Computed values

formula	system	functional	remark	result
Y-substituted polar orthorhombic ZrO$_2$ with Y on 6.25% of cation sites and 1.56% of the O sites vacant to compensate it	(001) film at -1% biaxial strain, one quasi-random Zr30Y2O63 cell, single domain, axis 1 the long one and 3 along the polarization as counted from fluorite	PBEsol	not checked against measurements	piezoelectric constant e33 -1.11 C/m²; piezoelectric constant e31 -0.68 C/m²; piezoelectric constant e32 -1.68 C/m²; piezoelectric constant e15 -0.07 C/m²; piezoelectric constant e24 0.82 C/m²
F-adsorbed monolayer MoS$_2$ at a coverage of 2.9 F nm⁻²	reaction F(g) → F(surface), 1.40 nm² cell	rev-vdW-DF2//r²SCAN+rVV10	not checked against measurements; a rebuilt layer, which a real surface needn't reach; its electronic state is in doubt	mean reaction energy (from zero up to this coverage) -2.45 eV
gaseous [MnI2]2	-	ωB97M(2)//PBE0-D3(BJ)	a ground state's spin is unsure	energy of the undecet relative to the singlet 8.6 kJ/mol
Rh_5 cluster on the clean wurtzite ZnO(10$\bar{1}$0) surface	lowest form found, unreacted with the surface	rev-vdW-DF2	the same calculation in r2SCAN+rVV10 missed its lab check; rests on an intact structure that is metastable against reacting with the surface; the flat form isn't level	energy to split into adsorbed clusters of 3 and 2 atoms 2.61 eV
O vacancy with added SH near the interface of amorphous HfO$_2$ on amorphous In$_2$O$_3$	0.6 Å into the amorphous In2O3 from interface 1	HSE06	one site in one model; the passivant doesn't stay bonded at the defect	net spin moment (charge state +2) 1 μB; largest Hirshfeld spin of one atom, on S (charge state +2) 0.64 μB
In-Ga-Zn oxide (amorphous, 2:3:1 metal atomic ratio)	nearest metal to an H on metal at an O vacancy holding one H (charge -1; with two electrons trapped on metals)	r2SCAN	such values missed their lab check; a learned potential made the glass; most sites may ionize in a larger cell; some sites include a lasting rearrangement of the glass; most sites are probably less stable than at charge +1	size of the quadrupole coupling C_Q of ⁷¹Ga (mean over 6 sites where that is Ga) 20.8 MHz; size of the quadrupole coupling C_Q of ⁷¹Ga (lowest of 6 sites where that is Ga) 14.3 MHz; size of the quadrupole coupling C_Q of ⁷¹Ga (highest of 6 sites where that is Ga) 37.6 MHz; scatter (1σ) of the size of the quadrupole coupling C_Q of ⁷¹Ga (over 6 sites where that is Ga) 9.0 MHz
clean Si(001)-(2×1)	neutral Sn atom on Si's site, 2.36 nm² cell	r²SCAN+rVV10	-	mean length of the Sn atom's bonds to the host (in the top atomic layer) 2.68 Å; mean length of the Sn atom's bonds to the host (in the second atomic layer) 2.59 Å; mean length of the Sn atom's bonds to the host (in the third atomic layer (between the dimer rows)) 2.56 Å; mean length of the Sn atom's bonds to the host (in the third atomic layer (under a dimer row)) 2.75 Å; mean length of the Sn atom's bonds to the host (in the fourth atomic layer (between the dimer rows)) 2.56 Å; mean length of the Sn atom's bonds to the host (in the fourth atomic layer (under a dimer row)) 2.53 Å
gas-phase oxidative addition of N$_2$H$_4$ to CuCl to form Cu(NH$_2$)$_2$Cl	-	transition-state theory with Eckart tunneling on ωB97M-V//ωB97X-D3(BJ)	this method missed its lab check on rates; spin-contaminated; may be far slower at low pressure; the pair may be trapped as a complex	log10 of the reaction probability per collision (100 °C, high-pressure limit) -7.2; log10 of the reaction probability per collision (200 °C, high-pressure limit) -6.6; log10 of the reaction probability per collision (300 °C, high-pressure limit) -6.2; log10 of the reaction probability per collision (400 °C, high-pressure limit) -5.8